First-principles data

| Crystal | Symmetry | Functional | Result |
|---|---|---|---|
| NiAuSb4 | P21/c | r2SCAN meta-GGA | shear modulus 45.2 GPa; Young's modulus 116 GPa; Poisson ratio 0.28; density 9.02 g/cm³; hydrostatic bulk modulus 88.7 GPa; universal anisotropy index 0.38 |
| YRhAg2 | I4/mmm | r2SCAN meta-GGA | plasma frequency 4.35 eV; rms Fermi velocity 6.60 ×10⁵ m/s; resistivity times mean free path 17.9 ×10⁻¹⁶ Ω m²; lowest plasma frequency 4.10 eV; highest plasma frequency 4.81 eV; resistivity times mean free path along best axis 14.0 ×10⁻¹⁶ Ω m² |
| BaAg2SiTe2S2 | C2 | r²SCAN+rVV10 shifted to the HSE06 gap | refractive index at 589 nm (at 8° from a) 2.70; refractive index at 589 nm (along b) 3.02; refractive index at 589 nm (nearly perpendicular to the ab plane) 3.04 |
| CaVNiP2 | I-4m2 | r2SCAN meta-GGA | field gradient Vzz (P) -4.00 ×10²¹ V/m²; field gradient's asymmetry (P) 0.28 |